DFT results

* monoclinic Rh₅CrV₂ (Cm): PET-OMat-S (machine-learned potential) volume 13.6 Å³/atom
* orthorhombic AgPd₂Sr₂ (Immm): rVV10 (remark: doubtful: it includes the strain energy of another functional's geometry) formation energy -0.56 eV/atom
* FeTi2S4 (Fd-3m), at 6 GPa: optB88-vdW magnetic moment 0.00 μB/atom
* orthorhombic AlKSeTe (P222₁): GGA-PBEsol formation energy -0.89 eV/atom
* monoclinic ordered Ga₀.₈₇₅Al₀.₁₂₅N (Cm), pressurized to 6 GPa: GGA-PBEsol calculated band gap 2.32 eV
* trigonal RhCo (P3̄m1): r2SCAN meta-GGA magnetic moment 1.27 μB/atom
* Ti2Ru2CoCuAl2 (P-4m2), P-4m2 order with 67% unlike pairs: BLYP (remark: doubtful: it includes the strain energy of another functional's geometry) energy relative to the P-4m2 order with 100% unlike pairs -20.27 meV/atom
* rhombohedral YNaPo₂ (R3̄m): GGA-PBEsol (remark: without LO-TO splitting) highest zone-center phonon 172 cm-1
* rhombohedral Zn₆S₅Te (R3): PET-OMat-S (machine-learned potential) bulk modulus 63 GPa
* hexagonal GaMo₂C (P6̄m2): r2SCAN meta-GGA density of states within about 0.2 eV of the Fermi level 0.570 states/eV per atom, mean Fermi velocity 3.829 10⁵ m/s, energy relative to the P63/mmc structure 64.46 meV/atom
* Ca2TiSnPN3 (Pm), +1.2% biaxial strain in the (001) plane: GGA-PBEsol volume 14.8 Å³/atom
* Mn6ZnGe (P-6m2): PBEsol+DMFT largest lasting moment of a d shell in the paramagnet 3.347 μB, largest instantaneous moment of a d shell 3.544 μB